compound & space group & theory & valley splitting energy at the top of the valence band with the r2SCAN meta-GGA [meV] \\
\hline
Rb4HfS4 & I-42m & r²SCAN with spin-orbit coupling & 0.000 \\
rhombohedral AlBiO₃ & - & r²SCAN with spin-orbit coupling & 26 \\
Li₂GePo₃ & Cmc2₁, No. 36 & r²SCAN with spin-orbit coupling & 0.000 \\
Ge₃TeI₂Br₂ & C2, No. 5 & r²SCAN with spin-orbit coupling & 5 \\
Te₃S & P3₁21, No. 152 & r²SCAN with spin-orbit coupling & 190 \\